DFT results

DFT (r2SCAN) run on LuScTa2O8 [Cm] finished: average distance d_avg from Lu to the 6 nearest atoms = 2.204 Å, average distance d_avg from Sc to the 6 nearest atoms = 2.145 Å
DFT-PBE run on ordered LuGa0.5Al0.5O3 [R3] (remark: doubtful) finished: average distance d_avg from Lu to the 6 nearest atoms = 2.266 Å